Calculated properties

1. LaCuOS (P4/nmm), (100) surface, 6.0 Å film: PBE+D3(BJ) electron affinity (EA) 2.67 eV